Calculated properties

PBE gives the Heusler Co2MnSi(110) surface [Fm-3m] (3.9 Å film) (remark: doubtful: it includes the strain energy of another functional's geometry) a surface energy γ of 2.12 J m-2. HSE06 predicts that the Mg3STe2(11-20) surface [P-3m1] (10.0 Å film) has a computed direct gap Eg,dir of 1.198 eV. PBEsol predicts that a (001) film of hafnium(IV) oxide (about 10 Å thick, with S for the outermost O) has an E_vac − E_CBM of 4.32 eV. r2SCAN gives the (100) surface of LaNiZnSi [Cmmm] (8.3 Å film) a workfunction of 3.67 eV.